{"compound": "Ca2TiReO6", "space_group": "P21/c", "system": "(010) surface", "method": "r²SCAN", "specific surface energy [J/m2]": 1.48}